4H-SiC, K$_{\mathrm{C}}$, 4H polytype, hexagonal (h) C site, charge +1, 2 unpaired electrons by PBEsol (partly with r²SCAN force constants) + T-matrix (remark: not checked against measurements; the defect's scattering is probably a little low; a charged defect's resonance can depend on the cell's size; leaves out scattering by the defect's spin or reorientation; from a small supercell, whose images affect the defect strongly; sensitive to a small gap between the defect's levels) -> lowest resonant phonon-scattering frequency (sharp or broad, from the scattering phase shifts) 2.9 THz
bixbyite In$_{2}$O$_{3}$, Sr$_{\mathrm{In}}$, S6-symmetric In site, charge -1 by PBEsol (partly with r²SCAN force constants) + T-matrix (remark: not checked against measurements; the defect's scattering is probably a little low; a charged defect's resonance can depend on the cell's size) -> lowest resonant phonon-scattering frequency (sharp or broad, from the scattering phase shifts) 1.9 THz
sapphire (Al$_{2}$O$_{3}$), Cu$_{\mathrm{Al}}$, charge -2, Cu relaxed off the site by PBEsol (partly with r²SCAN force constants) + T-matrix (remark: not checked against measurements; the defect's scattering is probably a little low; a charged defect's resonance can depend on the cell's size) -> lowest resonant phonon-scattering frequency (sharp or broad, from the scattering phase shifts) 2.6 THz
GaN, Nb$_{\mathrm{Ga}}$, charge +1, 1 unpaired electron by HSE06 (partly with r²SCAN force constants) + T-matrix (remark: not checked against measurements; the defect's scattering is probably a little low; a charged defect's resonance can depend on the cell's size; leaves out scattering by the defect's spin or reorientation; from a small supercell, whose images affect the defect strongly) -> lowest resonant phonon-scattering frequency (sharp or broad, from the scattering phase shifts) 2.3 THz
corundum-type Ga$_{2}$O$_{3}$, Zn$_{\mathrm{Ga}}$, charge +1, 2 unpaired electrons by HSE06 (partly with r²SCAN force constants) + T-matrix (remark: not checked against measurements; the defect's scattering is probably a little low; a charged defect's resonance can depend on the cell's size; leaves out scattering by the defect's spin or reorientation; the change in the bonds probably reaches beyond the atoms calculated) -> lowest resonant phonon-scattering frequency (sharp or broad, from the scattering phase shifts) 3.3 THz
C (Fd-3m), Pd on C's site, charge +1, 1 unpaired electron by r²SCAN + T-matrix (remark: not checked against measurements; leaves out scattering by the defect's spin or reorientation; rough, as its spin state depends on the k-points) -> lowest resonant phonon-scattering frequency (sharp or broad, from the scattering phase shifts) 4.5 THz
zinc-blende GaP (F-43m), La on Ga's site, neutral by PBEsol (partly with r²SCAN force constants) + T-matrix (remark: not checked against measurements; from a small supercell, whose images affect the defect strongly; rough, as an atom is too loosely held to be harmonic) -> lowest resonant phonon-scattering frequency (sharp or broad, from the scattering phase shifts) 0.89 THz
AlSb (F-43m), P on Al's site, neutral by PBEsol (partly with r²SCAN force constants) + T-matrix (remark: not checked against measurements; from a small supercell, whose images affect the defect strongly) -> lowest resonant phonon-scattering frequency (sharp or broad, from the scattering phase shifts) 1.2 THz
zincblende BP (F-43m), Sn$_{\mathrm{P}}$, charge -1 by r²SCAN + T-matrix (remark: not checked against measurements) -> lowest resonant phonon-scattering frequency (sharp or broad, from the scattering phase shifts) 4.5 THz
ZnInGaO$_{4}$ (R3m), Si$_{\mathrm{In}}$, ordered model, charge +1 by PBEsol (partly with r²SCAN force constants) + T-matrix (remark: not checked against measurements; the defect's scattering is probably a little low; a charged defect's resonance can depend on the cell's size; the real, disordered material conducts heat much less well) -> lowest resonant phonon-scattering frequency (sharp or broad, from the scattering phase shifts) 2.4 THz
cubic BAs, Ti$_{\mathrm{B}}$, charge -1, 2 unpaired electrons, Ti relaxed off the site, like an interstitial beside a vacancy by r²SCAN + T-matrix (remark: not checked against measurements; leaves out scattering by the defect's spin or reorientation) -> lowest resonant phonon-scattering frequency (sharp or broad, from the scattering phase shifts) 3.3 THz
AlAs, Hf$_{\mathrm{Al}}$, charge +1 by HSE06 (partly with r²SCAN force constants) + T-matrix (remark: not checked against measurements; the defect's scattering is probably a little low; a charged defect's resonance can depend on the cell's size) -> lowest resonant phonon-scattering frequency (sharp or broad, from the scattering phase shifts) 1.8 THz